* InSbSe3 (Cmc2_1), two-dimensional crystal, 1L: LDA EA 5.04 eV
* InSrBa, slab cut parallel to the (110) plane, approx. thickness 14 Å, La instead of the outermost Ba: HISS work function Φ 3.03 eV
* VTe4 (P4/mcc), (1 0 0) surface plane, 12.7 Å thin film: PBEsol average nearest-neighbour interatomic distance 2.784 Å, z_max − z_min of the slab's atomic positions 10.51 Å, shortest interatomic distance 2.764 Å
* Al3Ti2Hf4C3 (C2/c), N on the C site (N_C) (site 2 of 2), 1 out of 6: r2SCAN average DOS within approximately ±0.4 eV of the Fermi level 0.334 states/eV per atom
* titanium aluminium carbide 312 (P6_3/mmc), Sn on the Ti site (Sn_Ti) (3-fold site), 1 out of 24: HISS average DOS within approximately ±0.4 eV of the Fermi level 0.215 states/eV per atom
* ZrCaLi2As4 (P4mm), Mg on the Li site (Mg_Li), 25% Mg substitution: optB88-vdW average DOS within approximately ±0.4 eV of the Fermi level 0.252 states/eV per atom
* Al6RuSi2 (P-62m), (10-10) surface plane, 5.8 Å thin film: r²SCAN+SOC work function Φ 4.04 eV
* Al2In3Sc3N8 (P3m1), neutral Sc antisite on the Al site (Sc_Al) (site 1 of 2), calculated in a cell of 32 atoms: GW (G0W0 from r²SCAN) calculated maximum bandgap in the neighbourhood of the Fermi energy 2.824 eV, calculated E_gap (HOMO-LUMO) 2.824 eV
* IrRh3 (Pmmm): HSE06 (remark: doubtful: it includes the strain energy of another functional's geometry) enthalpy of formation -0.01 eV atom⁻¹
* Hf2TiCr2N5 (R-3m), neutral vacant Ti site (Va_Ti), 40-site supercell, all Δμ = 0 relative to the elemental phases: PBEsol formation energy 3.29 eV
* B5P3AsSb (R3m), Ge substituting for P (site 3 of 3), 1 in 12: r²SCAN+D3(BJ)-ATM+SOC energy of substitution 1.56 eV
* scheelite-type lutetium(III) phosphate, (0 0 1) surface plane, 13.7 Å thin film: r²SCAN+rVV10 calculated bandgap 5.72 eV; vs measured: bulk LuPO4 (I41/amd): band gap = 8.3 eV
* SnRh8 (I4/mmm), (1 0 0) surface plane, 8.1 Å thin film: r2SCAN average DOS within approximately ±0.2 eV of the Fermi level 1.660 states/eV per atom
* Sn2Pb3Se5, slab cut parallel to the (010) plane, t_film ≈ 9 Å, surface ∥ parent {100}_cubic, outermost Sn → Mg: PBEsol ionization potential (IP) 4.50 eV
* AuBaGe (P-6m2), (11-20) surface plane, 8.9 Å thin film: r2SCAN γ_surf 0.74 J/m²
* BiBaSe3 (P-1), neutral Ba self-interstitial (Ba_i), 30-site supercell, all Δμ = 0 relative to the elemental phases: r2SCAN formation energy -1.21 eV